Computed values

Q: What does r2SCAN ΔSCF on r2SCAN+rVV10 geometries give for a surface O atom (bonded to Si, and to Hf of the adsorbate; 0.4 Å below the adsorbate-free surface's top heavy atom) beside the adsorbed product of the step O-Hf(NEtMe)3* + O3 → O-Hf(NEtMe)2(NMeCHMe-OOOH)* (earlier: Hf(NEtMe)4 binds at O-H and loses NEtMe as HNEtMe) on hydroxylated α-cristobalite SiO2(101) (single silanols, 4.9 OH/nm²) (coverage 0.61 per nm²) (remark: its lab check passed, but had no case like this; the product may have lower forms)?
A: The O 1s core-level binding energy (CLBE, from the surface's pre-adsorption vacuum level, aligned to one measured peak) is 536.36 eV, the O 1s binding energy shift relative to the substrate peak is -1.61 eV, the O 1s BE shift from the substrate line (initial-state part only) is -0.90 eV and the final-state contribution to the O 1s core-level shift relative to the substrate peak is -0.71 eV.